We ran HSE06//r2SCAN+rVV10 on the removal of one surface atom as H2O(g) on TiO2-ended tetragonal SrTiO3(001) after HF adsorption at 2.5 per nm² on the bare surface (1.21 nm² cell) (remark: not checked against measurements; a rebuilt layer, which a real surface needn't reach; an upper bound) and found that its ΔE_rem (minimum over sites found, any ligands supplied by the surface) is 1.19 eV.
We ran RPBE//r2SCAN+rVV10 on the removal of one surface atom as PdCl2(g) on initially bare Pd(100), after adsorbing 6.6 Cl per nm² (1.21 nm² cell) (remark: not checked against measurements; an upper bound; its electronic state is in doubt; r2SCAN+rVV10's magnetism here may be an artefact) and found that its ΔE_rem (minimum over sites found, any ligands supplied by the surface) is 1.84 eV.